First-principles data

ordered Hf0.5Zr0.5O2 (space group No. 4), interstitial gold atom (Au_i), an ordered alloy by DD-RSH-CAM => distance from the Au atom to its nearest neighbour, O (charge +4) 1.94 Å, distance from the Au atom to its nearest neighbour, O (charge +3) 1.94 Å, distance from the Au atom to its nearest neighbour, O (charge +2) 2.02 Å, distance from the Au atom to its nearest neighbour, O (charge +1) 2.09 Å, distance from the Au atom to its nearest neighbour, O (charge -1) 2.44 Å